intermetallic SrMg3Zn2 (P6/mmm) | r2SCAN meta-GGA | compression modulus 40 GPa
BiNbNiO6Pb (R3) | r2SCAN+U | compression modulus 122 GPa
TiRu2O6 (P42/mnm) | r2SCAN meta-GGA | compression modulus 257 GPa
Ru4AlSi3 (ruthenium aluminum silicide) (Im-3m) | r2SCAN meta-GGA | compression modulus 271 GPa
BaCd2Sb2 (barium cadmium antimonide) (P6_3/mmc) | r2SCAN meta-GGA | compression modulus 40 GPa
As3CV4 (P6_3/mmc) | GGA-PBEsol | compression modulus 190 GPa
CdGe3In6Mg2P12 (I222) | r2SCAN meta-GGA | compression modulus 70 GPa
intermetallic Co2MnSn (Fm-3m) | r2SCAN meta-GGA | compression modulus 173 GPa
intermetallic LiNbRhTl (F-43m) | r2SCAN meta-GGA | compression modulus 147 GPa
ordered AuIn0.5Ga1.5 (P-4m2) | r2SCAN meta-GGA | compression modulus 81 GPa
F11Ga3N2O2 (P2_1/c) | r2SCAN+rVV10 | compression modulus 53 GPa
AsGaSeSi (P-6m2) | r2SCAN+D4 | compression modulus 34 GPa
GdLu3O6 (gadolinium lutetium oxide) (R3) | r2SCAN meta-GGA | compression modulus 157 GPa
In2Te3Se2 (Cm) | r2SCAN+rVV10 | compression modulus 22 GPa
CsAgIn2Te4 (cesium silver indium telluride) (C2/c) | r2SCAN+rVV10 | compression modulus 25 GPa
VO(AsO4) (vanadyl arsenate) (P4/n) | r2SCAN+U | compression modulus 39 GPa